Calculated properties

At the r2SCAN+D3(BJ)-ATM level, tetragonal BeZn3Te4 (space group P-4m2, #115) (+2.4% biaxial strain in the (100) plane) shows a calculated direct band gap of 1.846 eV. At the DFT (r2SCAN) level, NaICl (space group P1) shows a calculated direct band gap of 1.909 eV. At the DFT (r2SCAN) level, rhombohedral KNbS3 (space group R-3, #148) shows a calculated direct band gap of 1.586 eV. At the hybrid DFT (HSE06) level, monoclinic CaSnC4N4S4 (space group C2, #5) (on the lattice of CaPbC4N4S4) shows a calculated direct band gap of 3.791 eV. According to HISS, tetragonal In2GeTe (space group I-42d, #122) (+1.6% biaxial strain in the (001) plane, other dimensions held) has a calculated direct band gap of 0.623 eV, an E_strain of 5.196 meV per atom and an average in-plane normal stress (+ tensile, − compressive) of 1.562 GPa. At the hybrid DFT (HSE06) level, tetragonal ordered KNaS0.5Se0.5 (space group P4mm, #99) shows a calculated direct band gap of 3.187 eV and a median optical excitation energy of 6.907 eV. At the M06-2X level, GaAl6P7 (space group R3m) (on the lattice of GaAl6As7) shows a calculated direct band gap of 4.765 eV. According to M08-HX, NaAg3ZrSe4 (space group P-43m) (+2% biaxial strain in the (111) plane) has a calculated direct band gap of 4.887 eV.